First-principles data

Y4RhCu2Zn intermetallic (R-3m) | r2SCAN | hyperbolic window width 0.00 eV | interband ε2 averaged over 800–2500 nm 31
La2Rh2O7 (lanthanum rhodium oxide) (Fd-3m) | r2SCAN | 11 component of the elastic stiffness tensor in Voigt notation 276 GPa | 12 component of the elastic stiffness tensor in Voigt notation 146 GPa | 44 component of the elastic stiffness tensor in Voigt notation 83.2 GPa
La2IrGa intermetallic (P21/m) | r2SCAN | imaginary dielectric function ε2 (interband only) at 3 eV 15 | imaginary dielectric function ε2 (interband only) at 5 eV 7.8
Ca2NiAl4Si2 (calcium nickel aluminum silicide) (I4/mmm) | r2SCAN | real part ε1 of the complex permittivity for 633 nm light 17 | imaginary permittivity ε″ at 633 nm 20
Cs2Zn(SO4)2·6H2O (P21/c) | r2SCAN + spin-orbit coupling | electronic band gap at the r2SCAN+SOC level 5.56 eV
BiSb3 (bismuth antimonide) (R-3m) | r2SCAN+rVV10 | volume 32.2 A^3/atom
Ba2ScSnSe5 (barium scandium tin selenide) (Cmc21) | r2SCAN+rVV10 | volume 28.9 A^3/atom
BaNi2As4 (barium nickel arsenide) (Fddd) | r2SCAN | mean Bader basin volume V_Bader of Ba 26.3 Å³ | mean Bader basin volume V_Bader of Ni 14.7 Å³ | mean Bader basin volume V_Bader of As 22.6 Å³
Zr5Cu4Zn intermetallic (P4/mmm) | r2SCAN | imaginary dielectric function ε2 (interband only) at 0.5 eV 67 | imaginary dielectric function ε2 (interband only) at 0.75 eV 52 | imaginary dielectric function ε2 (interband only) at 1 eV 39 | imaginary dielectric function ε2 (interband only) at 1.25 eV 24 | imaginary dielectric function ε2 (interband only) at 1.5 eV 20 | imaginary dielectric function ε2 (interband only) at 2 eV 17
Ag2VBr6 (C2/c) | r2SCAN + spin-orbit coupling | m_orb(V) for M ∥ b -0.019 μB | local orbital moment on V with [0.06 0 1] as the spin quantisation axis -0.005 μB
NaSr2NpO6 (sodium strontium neptunium oxide) (P21/c) | r2SCAN | convex hull distance ΔE_hull 0.0 meV atom⁻¹ | cohesive energy of the solid 5.52 eV per atom | density 5.93 g/cm³ | formation energy E_f calculated with spin–orbit coupling (SOC) -2.956 eV per atom
Ba3Pd4Sb4 (Pmmm) | r2SCAN+rVV10 | formation energy -0.94 eV per atom
IrTe2Br (R3m) | r2SCAN shifted to the HSE06 gap + spin-orbit coupling | calculated energy difference ΔE (absorption onset minus band gap) 1.03 eV | direct absorption onset at α = 10 μm⁻¹ 1.73 eV | direct absorption coefficient at 589 nm 26 per μm | theoretical maximum power conversion efficiency of a 0.5 μm thick solar cell from direct absorption 6.1 %
HfBeSi (P63/mmc) | r2SCAN | shear modulus 127 GPa | Young's modulus E 298 GPa | Poisson's ratio (μ) 0.18 | density 8.52 g/cm³ | bulk modulus B 152 GPa | universal elastic anisotropy (AU) 0.10
Ca3Rh intermetallic (P63/m) | r2SCAN | nearest-neighbour bond length d(Ca–Rh) 3.02 Å
Ta6Fe5Co intermetallic (Immm) | r2SCAN | density of states at the Fermi energy including spin-orbit interaction 0.58 per eV per atom | E_coh with spin-orbit coupling 6.15 eV per atom
Ce4B4I5 (C2/m) | r2SCAN+rVV10 | m*h,b 0.096 m₀ | effective mass of holes in the c direction 4.1 m₀
Ca3Pd3TlPb2 intermetallic (Amm2) | r2SCAN | N(EF) 0.41 per eV per atom
LiCa2Pd3 intermetallic (R-3m) | r2SCAN | mean Bader basin volume V_Bader of Li 3.3 Å³ | mean Bader basin volume V_Bader of Ca 14.1 Å³ | mean Bader basin volume V_Bader of Pd 26.7 Å³
Sr3PtBi2 (Pnma) | r2SCAN+rVV10 | volume 32.8 A^3/atom
KNaOsBr6 (P-31c) | r2SCAN+rVV10 | hole effective mass mh* in the (001) plane 12 m₀ | effective mass of holes in the c direction 9.4 m₀
AlV3O6 (C2) | r2SCAN+U | net magnetization 0.20 μ_B/atom
Cr2RuIr9 intermetallic (P4/mmm) | r2SCAN | volume 13.9 A^3/atom
Mg2Au8Al intermetallic (Immm) | r2SCAN | mean Bader basin volume V_Bader of Mg 5.5 Å³ | mean Bader basin volume V_Bader of Au 22.0 Å³ | mean Bader basin volume V_Bader of Al 5.8 Å³